Simulation summary

Experiment gives VO2 (P21/c) a work function of 4.81 eV. The (100) surface of paramontroseite VO2 [Pnma] (9.3 Å film) was studied in r²SCAN, where its electron work function equals 5.90 eV.
The (100) face of MoTa₈ [I4/mmm] (film 14.7 angstroms in thickness) was studied in PBEsol, where its electron work function equals 3.90 eV.
Within r²SCAN, the (100) surface of Sr2Ca2SbBiO [I4mm] (7.1 Å film) is found to have an electron work function of 3.32 eV.
Within vdW-DF3-opt2, the (10-10) surface of Y2ZrN3 [P-3m1] (11.6 Å film) is found to have an electron work function of 3.63 eV.
Within r²SCAN, the (110) face of InZnCaBa [F4̄3m] (film 5.5 angstroms in thickness) is found to have an electron work function of 2.49 eV.
Within BLYP, the (001) face of CrW [P4/nmm] (film 18.0 angstroms in thickness) is found to have an electron work function of 3.26 eV.
Within LDA, the (11-20) surface of BaAuZnIn [R3m] (4.5 Å film) is found to have an electron work function of 3.09 eV.
Within PBEsol, the (010) face of Mo₄Nb [Fmmm] (film 6.7 angstroms in thickness) is found to have an electron work function of 4.74 eV.
Within HISS, P substituting for Te (P_Te) (next to 2 V and 1 Zr) in a sheet of V₂ZrTe₆ (sublattice concentration 1/18) (remark: doubtful: this k-mesh is coarse for a metal) is found to have an electron work function of 5.54 eV.
Within PBEsol, the (101̄0) face of IrTiSc [P6̄2m] (film 3.8 angstroms in thickness) is found to have an electron work function of 3.03 eV.
Within PBEsol, a (001) surface slab of InPdMg₃ (about 9 Å thick, orientation given in the ordered crystal's axes, with tin in place of the outermost indium) (remark: doubtful) is found to have an electron work function of 4.07 eV.
Within PBEsol, the (001) face of CuIr [P4/nmm] (film 14.0 angstroms in thickness) is found to have an electron work function of 5.76 eV.
The (112̄0) face of GaCuU [P6₃/mmc] (film 6.9 angstroms in thickness) was studied in PBEsol, where its electron work function equals 3.90 eV.
The (100) face of Co₅Ta [Cmmm] (film 5.3 angstroms in thickness) was studied in PBEsol, where its electron work function equals 4.69 eV.
Within PBEsol, the (001) face of HgCs₂Br [Cmcm] (film 10.3 angstroms in thickness) is found to have an electron work function of 1.93 eV.
The (001) surface of TaNb6Mo2 [C2/m] (9.2 Å film) was studied in HSE06, where its electron work function equals 3.65 eV.
Within HSE06, a (100) surface slab of PdRhAs (about 8 Å thick, orientation given in the ordered crystal's axes, with copper in place of the outermost rhodium) is found to have an electron work function of 4.92 eV.
Within HSE06, a (101) film of Ta4GeSi (about 8 Å thick, with Pd for the outermost Ge) is found to have an electron work function of 4.33 eV.
A (110) film of Hf3Nb2C3N2 (about 9 Å thick (on the ordered crystal's own axes), with Si for the outermost C) was studied in r²SCAN, where its electron work function equals 4.49 eV.
The (110) face of Ga₂PdRu [Fm3̄m] (film 8.5 angstroms in thickness) was studied in BEEF-vdW, where its electron work function equals 4.93 eV.
A (110) surface slab of Zn₄AgLa₅ (thickness of about 8 Å, with substitution of the outermost Ag by Cu) was studied in SOGGA, where its electron work function equals 3.08 eV.
Within HSE06, the (001) face of Pt₃Hf₂ [I4/mmm] (film 7.3 angstroms in thickness) (remark: doubtful) is found to have an electron work function of 5.09 eV.
The (110) surface of Sr2Sn2Bi [Cmmm] (4.4 Å film) was studied in HSE06, where its electron work function equals 3.36 eV.
Within rev-vdW-DF2, the (100) face of TaHfSi [P4/nmm] (film 9.5 angstroms in thickness) is found to have an electron work function of 4.43 eV.